Calculated properties

## a-InZnO (In:Zn = 1:2), Zn atom (bonded to 4 O; 2.30 Å from the defect) at an O vacancy holding two H (charge +2; as one H on metal and a hydroxyl; the missing O was bonded to 2 In and 2 Zn; nearest metals In at 2.1 Å, Zn at 2.1 Å, Zn at 2.4 Å, In at 2.8 Å and Zn at 3.0 Å)
HSE06 on r2SCAN geometries results
remark: such values missed their lab check; a learned potential made the glass
⁶⁷Zn quadrupole coupling C_Q (eQV_zz/h): -27.8 MHz

## a-GaZnO (Ga:Zn = 1:5), Zn atom (bonded to 4 O; 3.34 Å from the defect) at interstitial H (charge -1; as H on metal; nearest metals Zn at 1.7 Å, Zn at 2.0 Å, Zn at 2.4 Å, Zn at 2.5 Å and Zn at 2.9 Å)
LAK on r2SCAN geometries results
remark: such values missed their lab check; a learned potential made the glass; usually not the lowest form at this charge
⁶⁷Zn quadrupole coupling C_Q (eQV_zz/h): 24.8 MHz

## a-GaZnO (Ga:Zn = 1:2), Zn atom (neighbours O at 1.85, 1.87 and 2.02 Å; nearest metal Zn at 2.80 Å; 2.31 Å from the defect) at an O vacancy (charge +2; the missing O was bonded to 1 Ga and 3 Zn; nearest metals Ga at 2.1 Å, Zn at 2.3 Å, Zn at 2.4 Å, Zn at 2.5 Å and Zn at 3.2 Å)
LAK on r2SCAN geometries results
remark: such values missed their lab check; a learned potential made the glass
⁶⁷Zn quadrupole coupling C_Q (eQV_zz/h): 46.8 MHz
η (EFG): 0.74

## In-Ga-Zn oxide (amorphous, 2:1:3 metal atomic ratio), Zn atom (bonded to 4 O and 1 H; to 4 O without the defect; 1.83 Å from the defect) at an O vacancy holding two H (charge 0; as two H on metals; the missing O was bonded to 3 In and 1 Zn; nearest metals In at 2.0 Å, Zn at 2.3 Å, In at 2.5 Å, In at 2.5 Å and Zn at 2.6 Å)
LAK on r2SCAN geometries results
remark: such values missed their lab check; a learned potential made the glass
⁶⁷Zn quadrupole coupling C_Q (eQV_zz/h): 17.6 MHz